Computed values

With DFT-HSE06, we obtain for a (110)-oriented L10 PtV surface (5.7 Å thick film) a calculated bandgap of 0.00 eV.

With r2SCAN+D3(BJ), we obtain for a freestanding sheet of PdSe₆I₂ (space group No. 2) (1 layer thick) an electron effective mass m* of 1.07 m_e.

Calculations on the (11-20) surface of Hf4InC2As (space group P-6m2) (8.3 Å film) with DFT (LDA) yield a work function Φ of 3.92 eV.

With AM05, we obtain for Hf₄SiC₂ (space group No. 63) (remark: doubtful: it includes the strain energy of another functional's geometry) a formation energy from the elements of -0.87 eV/atom.

Calculations on a (110)-oriented Bi₃AgO₄Br₂ surface (space group No. 38) (3.9 Å thick film) with vdW-DF3-opt1 (remark: doubtful: it includes the strain energy of another functional's geometry) yield a surface energy σ of 0.60 J/m2.

With r2SCAN+D3(BJ), we obtain for neutral Fᵢ in VB₂F₈ (space group No. 12) (33-atom host supercell) a calculated largest gap near E_F of 2.800 eV and a calculated gap between the highest occupied and lowest unoccupied levels of 0.197 eV.

With r2SCAN+D3(BJ), we obtain for a sheet of Ga3TeSeS (space group Cm) (2 layers) a cleavage energy E_cl of 0.26 J/m2.

Calculations on Ni₂PdPtSi₂ (space group No. 99) with DFT (LDA) yield a volume per atom of 12.2 Å3/atom.